Compound & Space group & Case & Theory & Result \\
\hline
Ti5Si3 & P63/mcm & Cu migration by the interstitial mechanism & r2SCAN meta-GGA & Cu magnetic moment in the lowest-energy configuration 0.0 Bohr magnetons; relaxation volume in the lowest-energy state 12.2 Å^3; d_min(Cu-Ti) in the lowest-energy configuration 2.38 Å; d_min(Cu-Si) in the lowest-energy configuration 2.98 Å \\
Ti2N & P42/mnm & copper at an interstitial site (Cu_i) & r2SCAN meta-GGA & μ(Cu) 0.0 Bohr magnetons; relaxation volume 10.1 Å^3; d_min(Cu-Ti) 2.25 Å; d_min(Cu-N) 2.64 Å \\